| compound | space group | system | functional | mean density of states in a window of roughly ±0.4 eV centred on E<sub>F</sub> [states/eV per atom] |
|---|---|---|---|---|
| orthorhombic Cu1 Ge2 Ni5 | No. 55 | - | optB88-vdW | 0.503 |
| cubic Ga1 Rh1 V6 | No. 200 | neutral vanadium-site vacancy, 32 atoms per supercell | DFT (r2SCAN) | 0.997 |